DFT results

BuSH adsorbed on bare TiN(100) (coverage 0.86 per nm², intact) was studied in r²SCAN+rVV10, where its deformation energy of the substrate equals 0.06 eV, its molecular deformation energy on adsorption equals 0.05 eV, its interaction energy (E_int) of the distorted fragments, adsorbate and surface equals -1.16 eV and its adsorption energy contribution from nonlocal vdW correlation equals -0.48 eV.

BiMe3 adsorbed on α-cristobalite SiO2(101) with 4.9 single silanols per nm² (coverage 0.61 per nm², intact) was studied in r²SCAN+rVV10, where its deformation energy of the substrate equals 0.05 eV, its molecular deformation energy on adsorption equals 0.01 eV, its interaction energy (E_int) of the distorted fragments, adsorbate and surface equals -0.54 eV and its adsorption energy contribution from nonlocal vdW correlation equals -0.26 eV.